Simulation summary

Formula; Symmetry; Method; Bulk modulus [GPa]
Na3InO3; P-1; r2SCAN; 48
Sb4O5I2; P21/c, #14; r2SCAN+D4; 34